Calculated properties

24R-ZnS (R3m), +2% uniaxial strain along [0001] by PBEsol -> effective mass of electrons 0.17 m₀ [lab value: unstrained ZnS (phase not stated): electron mass = 0.28 m_e (at Γ)]
cubic perovskite calcium tin oxide (Pm-3m) by PBEsol -> effective mass of electrons 0.22 m₀